Computed values

Compound & System & Method & Remark & Result \\
\hline
[LaF$_{4}$(H$_{2}$O)$_{3}$]- in aqueous media & distorted pentagonal bipyramidal, singlet & ωB97M-V/SMD//B3LYP-D4 with no outer waters & - & net atomic charge of lanthanum from intrinsic atomic orbitals 1.72 e; average IAO charge per F ligand -0.71 e; mean IAO partial charge on the H₂O ligands 0.04 e; most positive IAO partial charge among the hydrogen atoms 0.416 e \\
a-Al$_{2}$O$_{3}$ (7.2 OH/nm²) & reaction O-[C4H12NSi]* + WF6 → O-WF5* + [C4H12NSi]F at a full inhibitor layer of bis(dimethylamino)dimethylsilane (bound by SiMe2(NMe2)2 + H* → SiC4H12N* + C2H7N; 1.8 per nm²), less one molecule per cell,, 1.11 nm² supercell, gas pressure 10 Pa & transition-state theory on HSE06-D3(BJ)//r2SCAN+rVV10 & not checked against measurements; an unconfirmed saddle; one patch of a glass that a learned potential made; other bonds change too; the slab has a lower form; with estimated vibrations & decadic logarithm of the rate coefficient in s⁻¹ for reaction out of the adsorbed state at 400 °C 5.5 \\